Simulation summary

According to PET-OMat-S (machine-learned potential), orthorhombic ordered Mg₀.₆Zn₀.₂Cd₀.₂ (Imm2, No. 44) (remark: without LO-TO splitting) has a highest zone-center phonon frequency of 267 cm⁻¹. At the DFT-r2SCAN level, orthorhombic SrCu₂GaSn (Imm2, No. 44) (at the lattice parameters of SrAg₂GaSn) (remark: without LO-TO splitting) shows a highest zone-center phonon frequency of 157 cm⁻¹. According to PET-OMat-S (machine-learned potential), tetragonal Sr₄ZnAl (P4/mmm, No. 123) (remark: without LO-TO splitting) has a highest zone-center phonon frequency of 169 cm⁻¹. According to PET-OMAD-S (machine-learned potential), orthorhombic ordered CdS₀.₂₅Se₀.₇₅ (Pmn2₁, No. 31) (pressurized to 6 GPa) (remark: without LO-TO splitting) has a highest zone-center phonon frequency of 312 cm⁻¹. According to PET-OMat-S (machine-learned potential), monoclinic V₄Ni (C2/m, No. 12) (biaxial ε_∥ = +1.5%, (001) plane) (remark: without LO-TO splitting) has a highest zone-center phonon frequency of 275 cm⁻¹. At the PET-OMAD-S (machine-learned potential) level, LaMo2Si2C (P4/mmm) (remark: without LO-TO splitting) shows a highest zone-center phonon frequency of 582 cm⁻¹. According to DFT-HSE06, trigonal Ge₃SeTe₂ (P3m1, No. 156) (biaxial ε_∥ = +2.4%, (0001) plane) (remark: without LO-TO splitting) has a highest zone-center phonon frequency of 184 cm⁻¹. At the DFT-HSE06 level, trigonal Rh₂Ga₂Ge (P3̄m1, No. 164) (remark: without LO-TO splitting) shows a highest zone-center phonon frequency of 235 cm⁻¹.